Simulation summary

* TmLuCl6 (space group C2): HSE06 (remark: 4f levels left out) theoretical VBM–CBM gap 6.4 eV
* Lu2C (space group R-3m): r2SCAN+D4 crystal density 9.82 g/cm3, E_hull (compound itself excluded from the hull) -81 meV atom⁻¹, D(EF) 0.42 per eV per atom
* Ca2NiIrO6 (calcium nickel iridium oxide) (space group P21/c): r2SCAN+U atomic volume 11 Å³ per atom
* Sc2TeO6 (space group P321), (30-32) surface: r2SCAN+rVV10 (remark: about 0.4 eV more on a face of like energy) ionization energy (IE) calculated with a semilocal XC functional 7.57 eV, electron affinity (semilocal DFT) 3.84 eV
* CCo7Cs15KLi16O32 (space group P1): r2SCAN+U crystal density 4.41 g/cm3, E_hull (compound itself excluded from the hull) 34 meV atom⁻¹
* Ta6W5Sn2 (space group P4/mmm), compare: mixture: PBEsol PBEsol equilibrium volume 17.94 Å³ per atom, PBEsol formation enthalpy ΔHf at 0 K -0.066 eV atom⁻¹
* Mg5Pt11Ge2 (magnesium platinum germanide) (space group P4/mmm), (115) surface plane: r²SCAN work function 4.8 eV
* Zr2O3 (zirconium oxide) (space group P-4m2), (100) surface plane: r²SCAN surface energy σ 1.8 J/m2
* FNOSr3 (space group Pnma): G₀W₀@r2SCAN one-shot GW band gap 3.30 eV
* CMo2S2(010) surface (space group Cmcm): r²SCAN surface energy σ 0.1 J/m2
* Al4CO4 (space group P21): r²SCAN crystal density 2.86 g/cm3, E_hull (compound itself excluded from the hull) 58 meV atom⁻¹, cohesive energy (E_coh) 6.16 eV atom⁻¹
* AsCl5Ni2Sr6 (space group I4/mmm): HSE06 theoretical VBM–CBM gap 0.5 eV
* AgCs2F3H2I2 (space group C2): HSE06 theoretical VBM–CBM gap 3.9 eV
* ScAl3C3 (scandium aluminum carbide) (space group Pnma): r2SCAN+rVV10 magnetization M 0.0 μ_B/atom
* CoRu3As8 (space group P2/m): r²SCAN E_form -0.4 eV atom⁻¹
* Ga4Sn3O12 (space group C2/m): HSE06 magnetization M 0.0 μ_B/atom
* YIn7Ge7O24(CO4) (space group P1): r²SCAN crystal density 5.54 g/cm3, E_hull (compound itself excluded from the hull) 60 meV atom⁻¹, cohesive energy (E_coh) 4.93 eV atom⁻¹
* ordered Hg0.25Zn0.75Te (space group Pm): HSE06 theoretical direct band gap 1.49 eV, theoretical Eg (with SOC) 1.23 eV
* B2Mg3O6 (space group Pnnm), ion: Li, by: interstitial, directions: 1: HSE06 (on a learned potential's structures, which DFT didn't relax again where its forces were small, with any size correction from that potential's own relaxations, and in HSE06's lattice) lowest barrier to long-range interstitial Li migration with the HSE06 hybrid functional 1.22 eV
* Fe7Au intermetallic (space group P4/mmm): r²SCAN largest atomic magnetic moment 3.08 Bohr magnetons, spontaneous magnetization 0.00 T, magnitude of the spin polarisation of the Fermi-level density of states 0.00 %, E(lowest non-FM order) − E(FM) -5 meV per magnetic atom
* Pb5SSe9Sn5 (space group Cm): vdW-DF3-opt2 barrier height for layer gliding 2.01 meV Å⁻²
* Sc6UN8 (scandium uranium nitride) (space group Fm-3m), (210) surface plane: r²SCAN surface energy σ 1.6 J/m2
* AgScSnSe4 (silver scandium tin selenide) (space group Imma), (010) surface plane: r²SCAN surface energy σ 0.4 J/m2
* Ag2Al4BiCuO12 (space group Immm): HSE06 theoretical direct band gap 2.32 eV
* Ti5N6 (titanium nitride) (space group C2/m): r²SCAN E_form -1.8 eV atom⁻¹
* In4AsSe3 (space group I4/mmm): r2SCAN+rVV10 E_form -0.5 eV atom⁻¹
* LuNi8Pd10ScTi4 (space group P4/mmm), neutral V_Ti center: r²SCAN total magnetic moment difference (cell with one vacancy minus perfect cell) 3.58 Bohr magnetons
* Sr2ScInO4F2 (space group P21/c): r²SCAN ε∞ (r2SCAN) 3.49
* Sn2Se3 (space group C2/m): r2SCAN+rVV10 atomic volume 27 Å³ per atom
* Hf3PdSb7 (hafnium palladium antimonide) (space group Pmm2): r²SCAN atomic volume 24 Å³ per atom
* 2H-SSeW, H_i center: r2SCAN+rVV10, against HSE06's band edges depth of the donor charge transition level from the CBM 0.34 eV, acceptor level above the VBM 1.28 eV, depth of the defect's deepest level from the nearer band edge 0.34 eV, formation energy of interstitial H⁺ with the Fermi level at the valence band maximum 1.24 eV
* Ru5Si4 (ruthenium silicide) (space group Pnma), (001) surface plane: r²SCAN surface energy σ 2.3 J/m2